Calculations on PbZnSSe (space group R3m, #160) with HSE06@PBE yield a calculated band gap of 1.62 eV.

Calculations on Mg₆As₃Bi (space group R3̄m, #166) with PET-OMat-S (machine-learned potential) yield a lowest optical phonon at the zone centre (negative if imaginary) of -60.73 cm⁻¹.

With DFT (r2SCAN), we obtain for Nb₃TiN₄ (space group P6̄m2, #187) a density of states within about 0.2 eV of the Fermi level of 0.326 states/eV per atom.

With MACE-MPA-0 (machine-learned potential), we obtain for NiCu₂ (space group I4/mmm, #139) a volume of 11.6 Å³ per atom.

With DFT (PBE), we obtain for InAl₃P₃As (space group Pmm2, #25) a lattice constant a of 4.006 Å, a lattice constant b of 4.007 Å, a lattice constant c of 11.36 Å, a density of 3.312 g/cm³ and a mean distance to the nearest neighbour of 2.428 Å.

With DFT (PBE), we obtain for VSiC2 (space group P3m1) a bulk modulus of 206 GPa.

Calculations on TiPtNi2Si4 (space group Pm) (at 10 GPa) with DFT-LDA yield a longest distance from Pt to its first shell of neighbours of 2.952 Å and a change in volume of -5.773 %.

With DFT (PBEsol), we obtain for LiPd₄HgAl₂ (space group R3̄m, #166) a density of states within about 0.2 eV of the Fermi level of 0.364 states/eV per atom.

Calculations on AlGa₂N₃ (space group Imm2, #44) with revPBE (remark: doubtful: it includes the strain energy of another functional's geometry) yield an energy relative to the Cc order of 0.422 meV/atom.

Calculations on MnGe (space group P213) with rev-vdW-DF2 yield an energy of formation of -0.13 eV per atom.

With DFT (PBEsol), we obtain for NiAl7 (space group P-6m2) (+2.25% biaxial strain in the (0001) plane, other dimensions held) a density of states within about 0.2 eV of the Fermi level of 0.396 states/eV per atom, an energy relative to the unstrained cell of 9.170 meV/atom and a mean in-plane stress, positive in tension of 4.096 GPa.

With HSE06@PBE, we obtain for HgMg2S2Se (space group Imm2) a calculated band gap of 2.22 eV.

Calculations on Ba₂LaTaO₆ (space group Amm2, #38) with DFT (PBE) (remark: doubtful) yield a hole mass (harmonic mean over directions) of 0.819 m_e.

When HGaO2 (phase not stated) is measured, the density is 5.23 g/cm³ (orthorhombic). With DFT (r2SCAN), we obtain for β-HGaO₂ a lattice constant a of 2.958 Å, a lattice constant b of 4.346 Å, a lattice constant c of 4.905 Å, a density of 5.411 g/cm³ and a mean distance to the nearest neighbour of 1.381 Å.

Calculations on Ba₃Ir₂CrO₉ (space group P6₃/mmc, #194) with DFT (r2SCAN) yield a net moment of 0.39 μB per atom.

Calculations on Ge₂SSe (space group R3̄m, #166) with MACE-MPA-0 (machine-learned potential) yield a volume of 21.4 Å³ per atom.

With optB88-vdW, we obtain for HfTiVN3 (space group I4mm) (+1% biaxial strain in the (001) plane, other dimensions held) a density of states within about 0.2 eV of the Fermi level of 0.538 states/eV per atom.

Calculations on ScInN₂ (space group Pna2₁, #33) with WC (remark: doubtful) yield a hole mass (harmonic mean over directions) of 2.056 m_e.

In experiments on unstrained SiC (α, P63mc), the hole mass is 1 m_e (weighted average). With GFN1-xTB (tight binding), we obtain for 24R-SiC (space group R3m, #160) (biaxially strained by +3% in the (0001) plane) a hole mass (harmonic mean over directions) of 0.761 m_e, an energy relative to the unstrained cell of 29.44 meV/atom and a mean in-plane stress, positive in tension of 13.24 GPa.

With DFT (r2SCAN), we obtain for TiSiN₂O (space group P2₁, #4) (under biaxial strain of +4.5% in the (001) plane, other dimensions fixed) a mean distance to the nearest neighbour of 1.748 Å, a shortest distance from Si to its first shell of neighbours of 1.663 Å and a longest distance from Si to its first shell of neighbours of 1.782 Å.

With SCAN, we obtain for Ti₃Co₃Ge₂Si (space group P6̄2m, #189) (biaxially strained by +1% in the (0001) plane) (remark: doubtful: the average over energy may be far from the value at the Fermi level itself, and can even change the other way) a density of states within about 0.2 eV of the Fermi level of 0.529 states/eV per atom.

Calculations on Sr₂AlBiO₆ (space group Fm3̄m, #225) with DFT-LDA yield a calculated smallest direct gap of 0.218 eV.

With DFT-LDA, we obtain for KLi₂PS₄ (space group I4̄2m, #121) an elastic Debye temperature of 349.2 K.

Calculations on BaIn₂P₂ (space group P6₃/mmc, #194) with DFT (r2SCAN) yield a lowest optical phonon at the zone centre (negative if imaginary) of 33.83 cm⁻¹.